First-principles data

[PBEsol] Cs3TaTe2Po2 (space group Fmm2): formation energy from the elements = -0.65 eV/atom
[r²SCAN+D3(BJ)] ZrP₂O₆F₂ (space group P-3m1): lattice parameter a = 5.460 Å, calculated density = 3.180 g/cm^3, avg. NN distance rNN = 1.566 Å, shortest bond length from O to its first coordination sphere = 1.508 Å, longest O–X distance (X = first-shell neighbor) = 1.508 Å
[LDA] PdSnSb2 (space group Cmmm) (remark: without LO-TO splitting): highest phonon wavenumber at q = 0 (without LO–TO splitting) = 191 cm^-1
[HISS+SOC] Ca₄BiSeSI (space group I-4m2): mean atomic volume = 29.7 Å^3/atom
[PBEsol] Al₄BAs₄Sb (space group R3m) (remark: without LO-TO splitting): highest phonon wavenumber at q = 0 (without LO–TO splitting) = 613 cm^-1
[PBEsol] ordered In₀.₅Al₀.₂₅Ga₀.₂₅As₀.₅Sb₀.₅ (space group Pm) (remark: without LO-TO splitting): highest phonon wavenumber at q = 0 (without LO–TO splitting) = 326 cm^-1
[HSE03] In₂GeS (space group R-3m): N(E) within ~0.2 eV of EF = 0.364 states/eV per atom, mean magnitude of the group velocity on the Fermi surface = 8.953 10⁵ m/s
[HSE06] CaRhCoP₂ (space group I-4m2), sheared by +1.5% between the [110] and [001] axes (remark: doubtful: the cells may differ in a second way, such as a distortion that only some of them made, so their differences needn't come from the stated change): N(E) within ~0.2 eV of EF = 0.321 states/eV per atom, near-EF spin polarization = -0.33 %, maximum spin magnetic moment on a single atom = 1.660 Bohr magnetons, elastic strain energy = -1.789 meV per atom, shearing stress = 0.794 GPa